DFT results

| Formula | Space group | Case | Functional | Remark | Surface energy σ [J/m2] |
|---|---|---|---|---|---|
| AgSn<sub>4</sub> | #125 | (101) face, 4.4 Å thick film | SOGGA | doubtful: it includes the strain energy of another functional's geometry | 0.6 |